DFT results

amorphous HfO2 with 6.7 × 10¹⁴ F atoms/cm², reaction Ru(dmbd)(CO)3 → Ru(dmbd)(CO)2* + CO (Ru(dmbd)(CO)3 = tricarbonyl(2,3-dimethylbutadiene)ruthenium), 1.19 nm² cell, gas at 10 Pa | transition-state theory on rev-vdW-DF2//r²SCAN+rVV10 (remark: not checked against measurements; one patch of a glass that a learned potential made; the slab has a lower form) | −kB d ln k_des/d(1/T) of the gaseous product at 250 °C: 0.37 eV | log10[k_des(product) (s⁻¹)] at 250 °C: 12.2